First-principles data

S3SeSn2 in P3m1, As_S center (site 3 of 3), substitution level 1/12 by PBE+D3(BJ) => unit-cell parameter a 3.748 angstrom, lattice constant c 11.22 angstrom, average of the 3 shortest interatomic distances from the doping site 2.692 angstrom, relative change in mean atomic volume -1.979 %